Within a collision-limit estimate on r2SCAN-D4//PBE0-D3(BJ), the gas-phase reaction CoCp(CO)(PF3) → CoCp(CO) + PF3 (remark: not checked against measurements) is found to have an upper bound on log10(k∞/s⁻¹) at 200 °C of 0.9, an upper bound on log10(k∞/s⁻¹) at 300 °C of 4.2 and an upper bound on log10(k∞/s⁻¹) at 400 °C of 6.5. the gas-phase reaction WO2 → WO + O was studied in a collision-limit estimate on ωB97M(2)//PBE0-D3(BJ) (remark: not checked against measurements; spin-orbit coupling is treated only roughly; a ground state's spin is unsure), where its upper bound on log10(k∞/s⁻¹) at 200 °C equals -57.1, its upper bound on log10(k∞/s⁻¹) at 300 °C equals -44.3 and its upper bound on log10(k∞/s⁻¹) at 400 °C equals -35.3.